Calculated properties

formula  symmetry  case  theory  remark  result
Ni2Al3  P-3m1  off-center F on Al's site, the 1a Al site  LAK + defect scattering theory  not checked against measurements  isotropic average of the dilute-limit defect resistivity per at.% 25.8 μΩ cm per at.%
surface reaction CN* → C* + N* over the Si-terminated (111) plane of NiSi₂  -  -  r2SCAN+rVV10//rev-vdW-DF2  not checked against measurements  ΔE_r (each adsorbed species calculated separately) 2.58 eV
CH₃C(N)NC(CH)O* fragmentation step giving CH₃C(N)N* + CHCO* on an Cu(111) slab  -  -  harmonic transition-state theory on RPBE//rev-vdW-DF2  -  log10 k_f(200 °C) in s⁻¹ 3.7; log10 k_f(300 °C) in s⁻¹ 5.5; log10 k_f(400 °C) in s⁻¹ 6.8; log10 of the reverse rate constant in s⁻¹ at 300 °C, per site at unit coverages 8.8
gaseous Cu(CNMe)  -  name: (methyl isocyanide)copper  r2SCAN-D4//ωB97X-D3(BJ)  not checked against measurements  vertical ionisation energy (VIE) 5.86 eV; adiabatic IP 5.82 eV; adiabatic EA (anion relaxes to weakly associated fragments) 0.59 eV; VDE (fragmented anion, loosely held together) 1.70 eV
monoclinic (P21/c) Hf0.75Zr0.25O2 with Ga on 6.25% of the cation sites and compensating vacancies on 1.56% of the O sites  -  stress-free, one quasi-random Hf23Zr7Ga2O63 cell  r2SCAN+rVV10  not checked against measurements  shortest pseudocubic lattice parameter 5.105 Å; intermediate-length cell edge in the pseudocubic setting 5.156 Å; maximum pseudocubic lattice parameter 5.284 Å
adsorbed SiHF₂ on Si-terminated tetragonal MoSi₂(112)  -  -  r2SCAN+rVV10//rev-vdW-DF2  the same calculation in rev-vdW-DF2 missed its lab check; some starts fell apart, so it may be short-lived  formation energy referenced to gas-phase HF, SiH₄ and H₂ -3.42 eV
gas-phase reaction TiCp(NMe2)3 + H2O → Ti(NMe2)3(OH) + CpH  -  -  transition-state theory on CCSD(T)//PBE0-D3(BJ)  not checked against measurements; the barrier from the reactants' complex may be much higher  common logarithm of the pseudo-unimolecular rate constant in s⁻¹ at 200 °C with the co-reactant at 100 Pa -8.7; common logarithm of the pseudo-unimolecular rate constant in s⁻¹ at 300 °C with the co-reactant at 100 Pa -6.8; common logarithm of the pseudo-unimolecular rate constant in s⁻¹ at 400 °C with the co-reactant at 100 Pa -5.4
CaTiO₃ (perovskite, 8 f.u.) with Ga-for-Ti substitution (×2) and O vacancy (×1)  -  cell relaxed to zero stress, most favorable configuration found, in space group Pm, pseudocubic coordinate system with a ≤ b ≤ c  r2SCAN+rVV10  not checked against measurements  a 3.797 Å; unit-cell dimension b 3.805 Å; unit cell parameter c 3.813 Å; cell volume per formula unit 55.08 Å3; ⟨B–X–B⟩ angle (B = octahedral cation, X = bridging anion) 154.1 deg; max. cell-angle deviation from 90° 0.8 deg
Mo  Im3̄m  Rh_Mo  r2SCAN + defect scattering theory  -  Δρ_0/c in the dilute limit 5.85 μΩ cm per at.%
near-interface oxygen vacancy in a-SiO₂/a-InGaZnO₄, structural model 2  -  5.4 Å into the amorphous SiO2 from interface 1, total charge 0, reaction: Si-Si + HCl → Si-Cl + H-Si  r2SCAN + transition-state theory with a kT/h prefactor  one path at one site in one model; may include a change elsewhere in the stack; not checked against measurements  log10 of the ZPE-corrected forward rate constant in s⁻¹ at 125 °C -7.4; log10 of the ZPE-corrected forward rate constant in s⁻¹ at 400 °C 1.1; log10 of the backward rate constant in s⁻¹, including ZPE correction, at 125 °C -3.4; log10 of the backward rate constant in s⁻¹, including ZPE correction, at 400 °C 3.5
the reaction Ru(chd)(CO)3* → Ru(cyclo[CH2CHCHCHCHCH])(CO)3* + H* on Ru(10-11)  -  chd: 1,3-cyclohexadiene  optB88-vdW//rev-vdW-DF2  this method puts whole depositions too far uphill  ΔE_r (each adsorbed species calculated separately) -0.45 eV
InGaZnO₄  P2/m  (Hf_In–Fᵢ) defect complex, Ga and Zn ordered in rows, charge 0, on the In site with 6 O at 2.17 to 2.23 Å, atom: O with 1 Zn at 2.03 Å, 2 In at 2.05 to 2.21 Å, 1 Hf at 2.12 Å and 1 F at 2.27 Å, 2.1 Å from the defect  PBEsol ΔSCF on r2SCAN geometries  such values missed their lab check  O 1s binding energy shift with respect to the corresponding site in the pristine bulk -0.27 eV; ΔE_B(O 1s) relative to the perfect-crystal O site average -0.51 eV